Calculated properties

PBEsol ΔSCF on r2SCAN+rVV10 geometries gives a surface W atom (bonded to 10 W, and to 2 Si of the adsorbate; 0.1 Å above the adsorbate-free surface's top heavy atom) beside reacted Si2H6 (split into 2 × SiH3 (on W)) on bare W(110) (coverage 0.88 per nm²) (remark: its lab check passed, but had no case like this; other products may be lower) a W 4f7/2 core-level binding energy relative to EF (calibrated against one experimental peak) of 31.11 eV and a XPS chemical shift of W 4f7/2 from the substrate component of -0.28 eV.